Compound	Symmetry	System	experiment	Method	Remark	Formation energy [eV per atom]
B2NP	P3m1	-	-	PBE	-	-0.25
Pd2Pt4Si3	Amm2, orthorhombic	-	-	PET-OMat-S (machine-learned potential)	-	-0.65
Na2O4S-V	-	-	formation enthalpy = -1384.5 kJ/mol (298 K)	PBEsol+D3(BJ)	doubtful: it includes the strain energy of another functional's geometry	-1.98
BrCl2Fe2I5Mg2	-	free-standing 2D crystal	-	r2SCAN	-	-1.13
Al2Ta3W3	R32, rhombohedral	-	-	LDA	doubtful: it includes the strain energy of another functional's geometry	-0.12
GeNi2Si	Pmn21, orthorhombic	-	-	PBEsol	doubtful: it includes the strain energy of another functional's geometry	-0.47
CaGeSr	Pnma, orthorhombic	-	-	RPBE+D3	doubtful: it includes the strain energy of another functional's geometry	-0.59
CoCu2S4	Imma	-	-	SevenNet-0 (machine-learned potential)	-	-0.21
K3NbSe4	R3c, rhombohedral	-	-	PBEsol	-	-1.06
L12 Fe3Pt	-	-	-	PBEsol	doubtful: it includes the strain energy of another functional's geometry	-0.02
Al3GaIn4Se4Te4	-	free-standing 2D crystal	-	WC	doubtful: it includes the strain energy of another functional's geometry	-0.40
Al4InN6Sc	Cm, monoclinic	-	-	PBE	doubtful: it includes the strain energy of another functional's geometry	-1.15